1. ε-titanium monoxide, (0001) in-plane biaxial strain of +4.5%, no out-of-plane cell relaxation: WC DOS within ~0.2 eV of E_F 0.179 states/eV per atom
2. La2Ge2Se in R-3m, at 4 GPa: PBEsol DOS within ~0.2 eV of E_F 0.345 states/eV per atom